First-principles data

According to HSE06, Ge₃Te₂Se in P3̄m1 has a computed least direct gap of 0.42 eV.
According to r2SCAN+U+rVV10, MgMnCl₄ in R3̄m (remark: without scattering by spins) has a lattice thermal conductivity along a at 300 K by the Boltzmann equation in r2SCAN+U of 7.12 W/(m K), a lattice thermal conductivity along b at 300 K by the Boltzmann equation in r2SCAN+U of 7.12 W/(m K), a lattice thermal conductivity along c at 300 K by the Boltzmann equation in r2SCAN+U of 0.69 W/(m K), a mean lattice thermal conductivity with one isotope of each element at 300 K by the Boltzmann equation in r2SCAN+U of 5.04 W/(m K) and a lattice thermal conductivity in its best direction at 300 K by the Boltzmann equation in r2SCAN+U of 7.12 W/(m K).
At the HSE06 level, In₆TeO₁₂ in R3̄ (remark: or more) shows a least vertical distance from the electrons' band to the next, near its edge, in HSE06 of 3 eV.
At the r2SCAN+rVV10 level, a (0001) slab of Sc₂TlC in P6₃/mmc shows a surface energy of 1.5 J/m2.
At the HSE06, on the structure from HSEsol, of the electrons alone, at long wavelengths level, SnMoO₄ in I4₁md shows a refractive index in HSE06 of 2.552 and a birefringence in HSE06 of 0.203.
At the r2SCAN+rVV10 level, Tl₂ThTe₃ in C2/m shows a density of 7.68 g/cm³, an energy above competing phases of -30 meV/atom and a cohesive energy of 4.02 eV/atom.
At the phonons at Γ and the response to a field (r2SCAN+rVV10) level, MgZnTe₂ in P4̄m2 shows a static permittivity, as AMSET was given it of 8.8 and a polar phonon's effective energy of 29 meV.
At the r2SCAN+U level, Mn₃WO₆ in R3̄ shows a free path beyond which half of the heat is carried at 300 K by the Boltzmann equation in r2SCAN+U of 15.9 nm, a share of the heat-carrying phonons' scattering that is by four-phonon collisions at 300 K by the Boltzmann equation in r2SCAN+U of 10.0 % and a rise in the lattice thermal conductivity in r2SCAN+U at 300 K with one isotope of each element of 0.03 %.
According to Boltzmann equation in r2SCAN+rVV10, CaBi2Te4 in R-3m has a ratio of the best direction's lattice thermal conductivity to the worst's at 300 K by the Boltzmann equation in r2SCAN of 3.25, a lattice thermal conductivity in its worst direction at 300 K by the Boltzmann equation in r2SCAN of 0.84 W/(m K), a mean width of the phonons, as a share of their frequency, in r2SCAN with dispersion forces at 300 K of 1.6 % and a mean lattice thermal conductivity at 300 K by the Boltzmann equation in r2SCAN of 2.11 W/(m K).
At the r2SCAN level, La₄Pt₃ in R3̄c shows a phonon-limited resistivity at 300 K of 187 μΩ cm.
At the r2SCAN level, TaAlGe in Fdd2 shows a bulk modulus of 159 GPa.
According to r2SCAN, Pd₈Se in I4/mmm has a volume of 15 Å³/atom.
At the r2SCAN level, a (110) slab of Fe₂Al₉ in P2₁/c shows a surface energy of 1.3 J/m2.
At the HSE06 level, β-Ca₃Al₂N₄ shows a computed band gap of 3.8 eV.
At the r2SCAN+rVV10 level, K₄BeAs₂ in R3̄m shows a formation energy of -0.6 eV/atom.
According to Slack's formula on r2SCAN's elastic constants, columbite titanium(IV) oxide has a lattice thermal conductivity at 300 K by Slack's formula of 11.2 W/(m K). Measurements on TiO2 (P42/mnm) find a thermal conductivity of 8.4 W/(m K) (polycrystal, 300 K, sample density 4.175 g/cm3).
At the r2SCAN+D4 level, HfGeTe₄ in Cmc2₁ shows a density of 7.00 g/cm³ and an energy above competing phases of -13 meV/atom. In experiments on it, the density is 7.35 g/cm³ (orthorhombic, 113 K, X-ray density).
According to phonons alone in r2SCAN, at 300 K, Zr₂AlGe in P2₁/m has a mean free path of electrons at 300 K in r2SCAN, with any correction for spin-orbit coupling of 8.3 nm and a phonon-limited resistivity at 300 K in r2SCAN, with any correction for spin-orbit coupling of 22.74 μΩ cm.
At the r2SCAN level, inverse perovskite Sr₃GeO in Pnma shows a bulk modulus of 49 GPa.
At the r2SCAN level, LaIr₂Al₂ in P4/nmm shows a volume of 19 Å³/atom.
According to r2SCAN, MgSeO₃ (magnesium selenite) in R3̄ has a computed band gap of 4.6 eV.
At the HSE06 level, ilmenite-type MgMnO₃ shows a computed least direct gap of 4.24 eV.
According to r2SCAN, Ba₃Ir(CN)₃ in P6₃/m has a volume of 22 Å³/atom.
At the r2SCAN level, SmCuIn₂ in I4/mmm shows a density of 8.37 g/cm³, an energy above competing phases of 21 meV/atom and a states at Fermi level of 0.30 per eV per atom.